Task: estimate the r2SCAN+D4 result for La2SeF2Cl2 [R-3m] (remark: doubtful: it includes the strain energy of another functional's geometry).
Answer: formation energy from the elements -3.40 eV atom⁻¹

Task: estimate the PBEsol result for ScZn2GaAl [Imm2].
Answer: formation energy from the elements -0.33 eV atom⁻¹

Task: estimate the r2SCAN result for NbCuZn [Cmcm].
Answer: formation energy from the elements 0.02 eV atom⁻¹

Task: estimate the r2SCAN result for CoPtNiSi3 [R3m].
Answer: formation energy from the elements -0.33 eV atom⁻¹

Task: estimate the HSE06 result for the Mg-Nb-Ti compound MgNb2Ti [P4/mmm, No. 123].
Answer: formation energy from the elements 0.14 eV atom⁻¹

Q: What does PBEsol give for GeO2 [Pna21]?
A: The formation energy from the elements is -1.70 eV atom⁻¹.
Experiment gives GeO2 (phase not stated) a formation enthalpy of -128.6 kcal/mol, or -1.859 eV/atom (298 K).

Task: estimate the PBEsol result for magnesium rhodium boride (MgRh2B2) [I4/mmm, No. 139].
Answer: formation energy from the elements -0.47 eV atom⁻¹

Q: What does PBEsol give for cadmium tungsten nitride (CdWN2) [P6_3/mmc, No. 194]?
A: The formation energy from the elements is -0.19 eV atom⁻¹.

Q: What does MACE-MPA-0 (machine-learned potential) give for Ga3NP2 [Imm2]?
A: The formation energy from the elements is -0.32 eV atom⁻¹.

Task: estimate the HSE06 result for Au2SrGeS2Se2 [C2, No. 5] (remark: doubtful: it relaxed to a cell whose proportions differ from the given one's by over 8%).
Answer: formation energy from the elements -0.76 eV atom⁻¹

Task: estimate the r2SCAN result for ScSbSe3 [P2_1/m, No. 11].
Answer: formation energy from the elements -1.10 eV atom⁻¹

Q: What does r2SCAN give for SrZn2AgGa [I4mm]?
A: The formation energy from the elements is -0.30 eV atom⁻¹.

Q: What does PBEsol give for BeRbBr2Cl [Cmc2_1, No. 36]?
A: The formation energy from the elements is -1.57 eV atom⁻¹.

Q: What does MACE-MPA-0 (machine-learned potential) give for Cd2SSe [I41/amd]?
A: The formation energy from the elements is -0.50 eV atom⁻¹.

Q: What does MACE-MPA-0 (machine-learned potential) give for niobium vanadium boride (NbVB2) [Amm2, No. 38]?
A: The formation energy from the elements is -0.77 eV atom⁻¹.

Task: estimate the PET-OMAD-S (machine-learned potential) result for strontium zinc gallium germanide (SrZn2GaGe) [I4mm, No. 107].
Answer: formation energy from the elements -0.41 eV atom⁻¹

Task: estimate the r2SCAN result for Zn7MgS2O6 [P3m1, No. 156].
Answer: formation energy from the elements -1.56 eV atom⁻¹

Task: estimate the PBEsol result for the La-Ag-Cu-Al compound LaAgCuAl3 [P-6m2, No. 187].
Answer: formation energy from the elements -0.42 eV atom⁻¹

Q: What does PBEsol give for ordered PbSe0.5Te0.5 [Pmm2, No. 25]?
A: The formation energy from the elements is -0.43 eV atom⁻¹.

Task: estimate the PBEsol result for AuAg2SbTe4 [I-42m, No. 121].
Answer: formation energy from the elements 0.04 eV atom⁻¹

Q: What does r2SCAN+SOC give for hafnium zirconium nitride (HfZrN) [Pmn2_1, No. 31]?
A: The formation energy from the elements is -1.37 eV atom⁻¹.

Task: estimate the revTPSS result for Ga4TeS3Se2 [Cm, No. 8] (remark: doubtful: it includes the strain energy of another functional's geometry).
Answer: formation energy from the elements -0.58 eV atom⁻¹

Q: What does RPA@r2SCAN give for L10 IrV [P4/mmm, No. 123]?
A: The formation energy from the elements is -0.54 eV atom⁻¹.

Task: estimate the r2SCAN+SOC result for Zr4TiNb3Ge4 [I-42m].
Answer: formation energy from the elements -0.78 eV atom⁻¹